Simulation summary

- thallium(III) sulfide (space group P63mc), carriers: both: HSE06 HSE06 conduction-band effective mass in the light-mass direction 0.36 m₀, HSE06 electron effective mass along the heaviest direction 0.44 m₀, assured conduction-band density of states effective mass at the HSE06 level 1.42 m₀, HSE06 Fermi surface complexity factor for electrons 7.1, assured Fermi surface complexity factor for electrons from HSE06 7.1, minimum vertical separation between the two lowest conduction bands near the CBM (HSE06) 0.00 eV